First-principles data

Q: What does DFT (r2SCAN) give for ZnNi9Sb2 (space group P4/mmm)?
A: The d ln μ/d ln V of the magnetic moment μ is 3.85 and the K is 187 GPa.

Task: estimate the DFT (r2SCAN) result for Cu4PdMg5 (space group P4/mmm).
Answer: imaginary part of the interband dielectric function at 0.5 eV 67, imaginary part of the interband dielectric function at 0.75 eV 39, imaginary part of the interband dielectric function at 1 eV 18, imaginary part of the interband dielectric function at 1.25 eV 11, imaginary part of the interband dielectric function at 1.5 eV 12 and imaginary part of the interband dielectric function at 2 eV 14

Task: estimate the DFT (r2SCAN) result for Ga2In2Ca3 (space group C2/m).
Answer: L* (CIELAB colour) 79, a* 1, CIE 1976 b* coordinate 2 and C*ab 2

Q: What does DFT (r2SCAN) give for Ga4RhNi3Ca2 (space group P-4m2)?
A: The absorption cross section per unit volume of a small sphere in water from 400 to 700 nm is 24 μm²/μm³ and the absorption cross section per unit volume of a small sphere in water from 700 to 1350 nm is 4.4 μm²/μm³.

Q: What does DFT (r2SCAN) give for β-Mn-type Al2Mo3C?
A: The shortest Mo–C distance is 2.15 Å and the Al–Al nearest-neighbor distance is 2.55 Å.

Task: estimate the DFT (r2SCAN) result for Sc5Ir6Al (space group Immm).
Answer: bulk modulus K 190 GPa

Q: What does DFT (r2SCAN) give for NiRh2Ir2 (space group Immm)?
A: The formation energy from the elements is 0.01 eV per atom.

Task: estimate the DFT (r2SCAN) result for GaPd5Sb (space group P4/mmm).
Answer: ε′(633 nm) -16 and ε2 at 633 nm 28